crystal & system & theory & remark & result \\
\hline
Ba$_{2}$MgWO$_{6}$ (100)/CaHBr (001) heterojunction & - & r²SCAN+rVV10 with HSE06 band edges & - & valence band offset of the film with respect to the substrate 0.96 eV; conduction band offset of the film with respect to the substrate 0.10 eV \\
Sb$_{2}$S$_{3}$ (100)/Ba$_{4}$As$_{2}$O (001) heterojunction & - & r²SCAN+rVV10 with HSE06 band edges & - & valence band offset of the film with respect to the substrate -1.25 eV; conduction band offset of the film with respect to the substrate -0.60 eV \\
indium replacing silicon at the interface of C54 TiSi$_{2}$(111) on Si(001) & at a coverage of 1.12 × 10¹⁴ atoms cm⁻² & DFT-r2SCAN & a nearly equal site gives another shift; an idealized interface; this method failed its lab check & n-type Schottky barrier height 0.45 eV; Schottky barrier height to p-type material, φ$_{Bp}$ 0.33 eV \\
ZrH$_{2}$ (101)/SrS$_{2}$ (112) & - & r²SCAN+rVV10 with HSE06 band edges & this method failed a lab check: a barrier's change between two metals on one substrate & Schottky barrier height for electrons 1.04 eV; Schottky barrier height for holes 1.33 eV \\